V3Rh3Pt2 (#71) by r2SCAN => mean Bader atomic volume of vanadium 9.7 Å3, mean Bader atomic volume of rhodium 16.2 Å3, mean Bader atomic volume of platinum 16.7 Å3